Simulation summary

## SiH3OC(CH3)(CHC(CH3)(O)) adsorbed on Si-terminated CoSi2(111)
rev-vdW-DF2 results
remark: this method missed its lab check; a lower, chelated state may have been missed
energy of adsorption (negative = exothermic): -1.13 eV
ΔEf [CH4(g)/H2O(g)/SiH4(g)/H2(g) reference]: 4.02 eV

## the CsCl-type NiAl(110) / 4 atomic planes of bcc W(110) / CsCl-type NiAl(110) junction, listed from the bottom up, matched at 4:6:4 surface cells, strained by up to 2.9%, each crystal's close-packed rows turned from the last one's by 16° then 16°
r²SCAN results
remark: this method missed its lab check; an idealized interface
Wa(W/top NiAl): 4.06 J m-2

## monoclinic (P21/c) ZrO2 with Y on 6.25% and Ga on 6.25% of cation sites and compensating vacancies on 3.12% of O sites, fully relaxed Zr28Y2Ga2O62 supercell, one special quasi-random structure
GGA-PBEsol results
remark: not checked against measurements
energy difference from the polar Pca2_1 phase, E − E(Pca2_1): -34.3 meV per formula unit

## non-crystalline In–Ga–Zn oxide with [In]:[Ga]:[Zn] = 1:1:2, O vacancy (charge +1; the missing O was bonded to 2 Ga and 1 Zn; nearest metals Ga at 1.6 Å, Ga at 2.0 Å, Zn at 2.3 Å, Zn at 3.5 Å and Ga at 3.6 Å)
HSE results
remark: not checked against measurements; a learned potential made the glass
energy measured from the midpoint of the two neighbouring charge states' energies (never thermodynamically stable if positive): 1.36 eV